First-principles data

DFT-r2SCAN gives an Ru atom dissolved interstitially in amorphous Al₂SiO₅ (total cell charge -1, mean over cells of the lowest-energy site) (remark: this method missed its lab check; a learned potential made the glass) a shortest interatomic distance from Ru of 2.11 Å.
DFT-r2SCAN gives an extra Ru atom in amorphous silicon oxycarbide with 9% C and no H (charge +1, mean over cells' lowest sites) (remark: this method missed its lab check; the glass is a bond-switching model) a shortest interatomic distance from Ru of 2.13 Å.
DFT-r2SCAN gives an Ru atom dissolved interstitially in amorphous Si₂N₂O (total cell charge +1, mean over cells of the lowest-energy site) (remark: this method missed its lab check; a learned potential made the glass; the guest binds to a flaw of the glass in some cells) a shortest interatomic distance from Ru of 2.02 Å.
DFT-r2SCAN gives an extra Ru atom in organosilicate glass (SiCOH) with one methyl group to three Si (charge +1, mean over cells' lowest sites) (remark: this method missed its lab check; the glass is a bond-switching model) a shortest interatomic distance from Ru of 2.19 Å.
DFT-r2SCAN predicts that an extra Ru atom in amorphous Si3N4 (charge +4, mean over cells' lowest sites) (remark: this method missed its lab check; a learned potential made the glass; charge or spin leaves the guest in some cells; the guest binds to a flaw of the glass in some cells) has a shortest interatomic distance from Ru of 1.96 Å.
DFT-r2SCAN predicts that an extra Ru atom in hydrogenated amorphous carbon (a-C:H) with 36% H (charge -1, mean over cells' lowest sites) (remark: this method missed its lab check; the glass is a bond-switching model) has a shortest interatomic distance from Ru of 1.84 Å.
DFT-r2SCAN gives an extra Ru atom in amorphous Al3O3N (charge +1, mean over cells' lowest sites) (remark: this method missed its lab check; a learned potential made the glass) a shortest interatomic distance from Ru of 2.12 Å.
DFT-r2SCAN predicts that an extra Ru atom in amorphous HfO2 (charge +4, mean over cells' lowest sites) (remark: this method missed its lab check; a learned potential made the glass) has a shortest interatomic distance from Ru of 1.89 Å.